polar orthorhombic (Pca21) Hf0.5Zr0.5O2 with Ti on 6.25% of the cation sites, stress-free, Hf15Zr15Ti2O64 SQS supercell, one configuration / hybrid DFT (HSE06) / mean static k value at fixed strain: 25.0 / static k value along the long a-axis at fixed strain: 21.3 / b-axis static k value at fixed strain: 26.8 / static dielectric tensor component ε33 at fixed strain, with 3 along the polar axis c: 26.9
hydroxylated monoclinic ZrO2(-111), with 4.5 bridging OH per nm², MoOCl4 adsorbed, 1.33 nm² cell / transition-state theory on ωB97M-V//r2SCAN+rVV10 (remark: not checked against measurements; includes a rearrangement of the surface) / molecular desorption activation energy from the local Arrhenius slope at 250 °C: 2.56 eV / log10(k_des/s⁻¹) for molecular desorption at 150 °C: -12.2 / log10(k_des/s⁻¹) for molecular desorption at 250 °C: -6.4 / log10(k_des/s⁻¹) for molecular desorption at 350 °C: -2.4 / log10(k_des/s⁻¹) for molecular desorption at 450 °C: 0.4
InGaZnO4 (amorphous, low density, 5.24 g/cm³), O atom (bonded to 2 In and 1 Ga; 3.54 Å from the defect) at interstitial H (charge +1; as a hydroxyl; nearest metals Zn at 2.5 Å, In at 2.7 Å, Ga at 3.2 Å, Ga at 3.4 Å and Zn at 3.5 Å) / DFT (r2SCAN) (remark: such values missed their lab check; a learned potential made the glass) / ¹⁷O quadrupolar coupling constant C_Q: 4.06 MHz / η (EFG): 0.50
clean Rh(111), N atom (bonded to 2 C and Ta; one of 2 alike) of intact adsorbed Ta(NMe2)5, surface coverage 1.01 nm⁻² / PBEsol ΔSCF on r2SCAN+rVV10 geometries (remark: its lab check passed, but had no case like this; at best metastable, as a reacted form is lower; the hole is probably overscreened in this small cell; a charge-transfer final state, so the main line may lie higher) / Fermi-referenced N 1s XPS binding energy calibrated to a single measured peak: 398.01 eV
H interstitial in amorphous In-Ga-Zn-O (In:Ga:Zn = 1:3:2), EF − E_CBM = 0, Δμ = 0 with respect to ½H2 / hybrid DFT (HSE06) (remark: a learned potential made the glass; not checked against measurements) / SD over samples of the formation energy at the ground-state site, q = +1: 0.17 eV / σ(E_f) across samples (lowest-energy site, q = -1, only the hydride for q = -1): 0.13 eV
reaction HF* + O* → OH* + F* on Cu(111) / harmonic transition-state theory on rev-vdW-DF2 (remark: this method missed its lab check on barriers) / common logarithm of the rate constant of the back reaction in s⁻¹ per site, at 300 °C and unit coverages: 8.1
the aqueous conversion of [MoF(OH)5]²⁻ (octahedral, triplet) to [MoOF(OH)3]²⁻ (trigonal bipyramidal, singlet), balanced by liquid water / r2SCAN-D4/SMD//B3LYP-D4 with no outer waters (remark: not checked against measurements) / Gibbs energy change under standard-state conditions at 25 °C: 42.2 kJ/mol
TiAl(110) (γ phase, Al termination) with In on one top-plane Al site, Miller indices refer to the four-atom cell / rev-vdW-DF2 / height of In relative to the top atomic plane of the clean surface: 0.27 Å / In off-centering distance: 0.27 Å / nearest In–Al separation: 2.87 Å / nearest In–Ti separation: 2.95 Å / Bader effective charge of In: -0.55 e / maximum displacement of the host atoms: 0.05 Å